compound  symmetry  functional  result
Na2PbF6  P4_2/mnm  r2SCAN meta-GGA  average volume of sodium atoms by Bader partitioning 8.2 Å^3; average volume of lead atoms by Bader partitioning 13.1 Å^3; average volume of fluorine atoms by Bader partitioning 17.5 Å^3
Hg5SeS4  P3m1  r²SCAN+rVV10  Hg 5d partial density of states at the Fermi level per eV per Hg atom 0.002; Se 4p partial density of states at the Fermi level per eV per Se atom 0.054; S 3p partial density of states at the Fermi level per eV per S atom 0.005
Cs2Co3S4  Ibam  r2SCAN meta-GGA  average Bader charge of Cs 0.81 e; average Bader charge of Co 0.86 e; average Bader charge of S -1.05 e
Na4Be(NH2)6  Fdd2  r2SCAN meta-GGA  formation energy per atom -0.48 eV/atom
VFe4Co  P4/mmm  r2SCAN meta-GGA  V magnetic moment -1.42 μ_B; Co magnetic moment 1.94 μ_B
Sc3Pd7Si4  C2/m  r2SCAN meta-GGA  CIELAB lightness L* 78; redness (a*) -2; color parameter b* 4; chroma in the CIE L*a*b* colour space 4
Ca3Al5  P6_3/mmc  r2SCAN meta-GGA  reflectivity for light of wavelength 450 nm 57 %; reflectivity for light of wavelength 550 nm 58 %; reflectivity for light of wavelength 633 nm 54 %; reflectivity for light of wavelength 650 nm 54 %
Cu3Ag2Ga8  P2/m  r2SCAN meta-GGA  formation energy per atom 0.01 eV/atom